DFT results

Compound & Case & Method & Mean bond length from Ta to the ligand's amine N [Å] & Mean bond length from Ta to oxo [Å] & Mean bond length from Ta to hydroxide [Å] & Number of hydrogen bonds donated to the outer waters & Number of hydrogen bonds accepted from the outer waters \\
\hline
[TaO(C2H4NO2)(OH)4]²⁻(aq) & octahedral, singlet, ligand bound by 1 amine N; ligand, in any protonation state: glycinate & B3LYP-D4/C-PCM with 12 explicit outer waters & 2.446 & 1.826 & 2.017 & 2 & 10 \\